Calculated properties

When an O atom (bonded to C and Hf) of intact adsorbed Hf(OiPr)4 on clean Mo(110) (adsorbate coverage of 0.65 per nm²) is calculated with r²SCAN+rVV10, the internuclear distance of the oxygen-carbon bond is 1.41 Å, the internuclear distance of the oxygen-hafnium bond is 1.93 Å and the perpendicular height above the outermost heavy atom of the adsorbate-free substrate is 4.1 Å.
When an O atom (in C12H10Co2O6; bonded to C; one of 4 alike) of reacted dicobalt hexacarbonyl tert-butylacetylene (rearranged) on pristine (-111) facet of m-ZrO2 (adsorbate coverage of 0.75 per nm²) is calculated with r²SCAN+rVV10 (remark: other products may be lower), the internuclear distance of the oxygen-carbon bond is 1.15 Å and the perpendicular height above the outermost heavy atom of the adsorbate-free substrate is 2.1 Å.
We ran r²SCAN+rVV10 on an O atom (bonded to C and Ti, and to Hf of the surface; one of 3 alike) of intact adsorbed Ti(OMe)4 on hydroxylated monoclinic HfO2(-111), with 2.3 terminal OH and 2.3 bridging OH per nm² (coverage 0.76 per nm²) (remark: a bond of the surface opens) and found that its internuclear distance of the oxygen-carbon bond is 1.43 Å, its internuclear distance of the oxygen-titanium bond is 1.91 Å, its O(adsorbate)-Hf(surface) bond distance is 2.21 Å and its perpendicular height above the outermost heavy atom of the adsorbate-free substrate is 0.5 Å.